DFT results

formula & space group & method & remark & cell volume per atom [Å³/atom] \\
\hline
Ag2TiSTe2 & Cmc21 & DFT (r2SCAN) & doubtful: a reported test of magnetic order or of stability may not show what is said of it & 24.1 \\
TiMo2Si2C5 & P3m1 & MACE-MPA-0 (machine-learned potential) & - & 12.0 \\
tetragonal Ag3BiTe4 & I4/mmm & hybrid DFT (HSE06) & - & 27.1 \\
orthorhombic Bi3Mg4SbSr2 & Amm2 & DFT (r2SCAN) & - & 30.7 \\
cubic AgBrCl3Na3 & Pm-3m & DFT (PBEsol) & - & 22.2 \\
orthorhombic AlGeV6 & Amm2 & DFT (r2SCAN) & - & 13.5 \\
tetragonal CuNiPt2Ti2Zn2 & P-4m2 & vdW-DF3-opt1 & - & 13.8 \\
YRhAuIn & Pmmm & DFT (PBEsol) & - & 19.1 \\